GaN (space group F-43m) (stretched along [100], otherwise unconstrained) was studied in r2SCAN, where its true tensile stress (at 1% tensile strain) equals 1.83 GPa, its true tensile stress (at 2.5% tensile strain) equals 4.70 GPa, its true tensile stress (at 5% tensile strain) equals 9.96 GPa, its true tensile stress (at 7.5% tensile strain) equals 15.7 GPa, its true tensile stress (at 10% tensile strain) equals 21.8 GPa and its true tensile stress (at 12.5% tensile strain) equals 28.1 GPa.
Within HISS, the Bi_Y defect in cubic Y2O3 (space group Ia-3) (Y site in a shell of 6 O, mean radius 2.28 Å, charge states 0 and -1 with net moments of 0 μB and 1 μB respectively) (remark: one charge is never the lowest (negative U); the host also self-traps holes; such values missed their lab check) is found to have an emission width at 0 K (hole capture at charge -1) of 0.50 eV.
Within HSE06, Pd on Zn's site in wurtzite ZnO (space group P63mc) (charge 0, spin 1, about Cs symmetry, nucleus: O with 4 Zn at 1.98 to 2.00 Å, 3.06 Å from the atom with the most spin) is found to have a principal ¹⁷O hyperfine value (smallest in size) of -3.94 MHz, a principal ¹⁷O hyperfine value (middle in size) of -4.01 MHz, a principal ¹⁷O hyperfine value (largest in size) of -7.94 MHz and a core-polarization part of the isotropic ¹⁷O hyperfine coupling of 0.84 MHz.
Within RPBE, fluorine diffusion along the Σ5 (310)[001] symmetric tilt grain boundary in fcc rhodium (remark: the same calculation in r2SCAN missed its lab check) is found to have a segregation energy from its most stable site in bulk Rh (negative if bound) of -1.32 eV.
Within LAK ΔSCF on r2SCAN geometries, an In atom (neighbours O at 2.14, 2.17, 2.23, 2.26 and 2.35 Å; H at 1.85 Å; nearest metal Zn at 3.11 Å; 1.85 Å from the defect) at interstitial H (charge -1; as H on metal; nearest metals In at 1.8 Å, In at 2.0 Å, Ga at 3.2 Å, Zn at 3.3 Å and Ga at 3.5 Å) in amorphous indium gallium zinc oxide with an atomic ratio of In:Ga:Zn = 3:1:1 (remark: not checked against measurements; a learned potential made the glass; usually not the lowest form at this charge; without the cell's charged background, about 0.2 eV higher per unit of positive charge) is found to have a core-level In 3d binding-energy shift (relative to its element's mean in the defect-free film) of -0.07 eV.
Within binary-encounter-Bethe (BEB) theory on G0W0 levels//ωB97X-D3(BJ), gaseous MoBr2(CO)4 (name: dibromotetracarbonylmolybdenum) (remark: not checked against measurements) is found to have a total electron-impact ionization cross section at 10 eV of 0.491 Å², a total electron-impact ionization cross section at 12 eV of 2.21 Å², a total electron-impact ionization cross section at 15 eV of 5.37 Å², a total electron-impact ionization cross section at 20 eV of 10.5 Å², a total electron-impact ionization cross section at 30 eV of 18.4 Å² and a total electron-impact ionization cross section at 50 eV of 24.5 Å².
An In atom (with a share of the trapped electrons; neighbours O at 2.09, 2.18, 2.38 and 2.40 Å; nearest metal Zn at 2.88 Å; 1.54 Å from the defect) at an O vacancy (charge 0; the missing O was bonded to 1 In, 1 Ga and 2 Zn; nearest metals In at 1.5 Å, Zn at 1.8 Å, Ga at 2.0 Å, Zn at 2.5 Å and Ga at 3.6 Å) in amorphous indium gallium zinc oxide with an atomic ratio of In:Ga:Zn = 1:3:2 was studied in r2SCAN (remark: such values missed their lab check, which had only other elements; a learned potential made the glass), where its quadrupole coupling C_Q of ¹¹⁵In equals 297 MHz and its field-gradient asymmetry η equals 0.76.
Within rev-vdW-DF2, CH2OH on F-precovered Ir(211) (12.8 F/nm²) (in-plane cell area 1.09 nm²) (remark: this method missed its lab check on clean surfaces) is found to have a formation energy (against CH4(g), H2O(g) and H2(g)) of 0.00 eV.
perovskite-phase BaZrO3 with 2 interstitial hydrogen and 1 barium vacancy for every 8 formula units (lowest-energy ordering among those sampled, stress-free, SG Pmm2, pseudocubic lattice parameters a ≤ b ≤ c, single domain at 0 K under clamped (fixed-strain) conditions) was studied in PBEsol (remark: not checked against measurements), where its permittivity between fields of ±1 MV/cm (along a) equals 46.1, its polarization induced by 1 MV/cm (along a) equals 3.99 μC/cm² and its energy density stored at 1 MV/cm (along a) equals 2.00 J/cm³.
A Zn atom (bonded to 4 O; 3.09 Å from the defect) at an O vacancy holding one H (charge -1; as H on metal; the missing O was bonded to 1 Ga and 3 Zn; nearest metals Ga at 1.7 Å, Zn at 1.8 Å, Zn at 2.3 Å, Zn at 2.6 Å and Zn at 3.1 Å) in amorphous Ga-Zn oxide (Ga:Zn = 1:5) was studied in HSE06 on r2SCAN geometries (remark: such values missed their lab check; a learned potential made the glass; it may ionize in a larger cell; metals trap two of the electrons, and in HSE06 such forms are almost never as stable as charge +1), where its quadrupole coupling C_Q of ⁶⁷Zn equals 18.5 MHz.
Within RPBE, a single Pb adatom on Hf(0001) (remark: the same calculation in r2SCAN+rVV10 missed its lab check on barriers; the slab's magnetism may be an artefact) is found to have a hopping diffusion barrier in the easiest direction of 0.123 eV.
Within PBEsol, diffusion of the interstitial O along the coincidence interface of RuAl(110) with O-terminated α-quartz SiO2(0001) (10:6 coincidence cell, rotation angle 0°, SiO2 strained by 1.1% and -1%) (remark: the same calculation in r2SCAN missed its lab check; an idealized interface; not relaxed in its magnetic state; the interface was relaxed in a higher electronic state) is found to have a segregation energy from the same defect in bulk RuAl (negative if bound) of -3.15 eV.
Ge_2Si≡Ge• near SiO2 on relaxed Si0.25Ge0.75(001) (0.5 Å into the Si0.25Ge0.75 from interface 2, total charge 0, reaction: Ge-H + H2O → Ge-OH + H2) was studied in HSE06 + transition-state theory with a kT/h prefactor (remark: one path at one site in one model; the products have a lower arrangement; not checked against measurements), where its log10 of the zero-point-corrected reverse rate per second (at 125 °C) equals 2.1 and its log10 of the zero-point-corrected reverse rate per second (at 400 °C) equals 6.7.
the reaction 13 Al(CH3)3(g) + 5/2 [NiCl2]2(g) → Ni5Al3(s) + 10 Al(CH3)2Cl(g) + 19 CH3(g) was studied in ωB97M-V with measured sublimation enthalpies and rev-vdW-DF2's formation energy of the solid (remark: this method missed its lab check), where its reaction enthalpy at 298 K equals 13.84 eV.
Within r2SCAN, the (Al_Ge + H_i) complex in α-quartz GeO2 (charge 0, atom: Al with 4 O at 1.71 to 1.89 Å, part of the defect) is found to have a Bader charge of Al (ground state) of 2.50 e.
Within TASK on r2SCAN geometries, Ti-doped InGaZnO4 (R3m, 4% of Zn sites, 4.9×10²⁰ cm⁻³) (Ga and Zn ordered into separate layers, periodic impurities in the neutral charge state, lattice vectors from r2SCAN before doping, SOC off) (remark: not checked against measurements) is found to have a Fermi level above the conduction band edge (undoped host with as many electrons in jellium) of 1.061 eV.